Computed values

Formula & System & Functional & Remark & Shortest bond from adsorbate F to surface Si [Å] \\
\hline
F adatom on Si-terminated Mo3Si(110) at an Si precoverage of 17.7 nm⁻² & slab cell with a surface area of 1.35 nm² & rev-vdW-DF2 & the search may have missed a lower arrangement of the layer & 1.63 \\